* SrCaF4 (P4/mmm, tetragonal), m/n superlattice, m = 1, n = 1: PET-MAD-S 1.6 (machine-learned potential) volume 14.8 Å³/atom
* LaYMgAl (P4mm, tetragonal): revTPSS (remark: doubtful: it includes the strain energy of another functional's geometry) formation energy -0.26 eV/atom